Simulation summary

compound & case & theory & remark & adsorbate binding energy Eb (more negative = stronger binding) [eV] \\
\hline
SiHMe(OEt)2 adsorbed on α-cristobalite SiO2(101) with 4.9 single silanols per nm² & coverage 0.61 per nm², intact & r2SCAN+rVV10 & this method missed its lab check & -1.05 \\